Computed values

With ωB97X-D3(BJ), we obtain for the exit-channel complex of the gas-phase Ga(CH3)3 + Al(CH3)2Cl → Ga(CH3)2Cl + Al(CH3)3 ligand exchange (multiplicity: singlet) an entropy at 298 K and 1 bar relative to the separated reactants of -182.3 J/(mol K) and a total Hirshfeld charge on the first reactant's atoms of 0.09 e.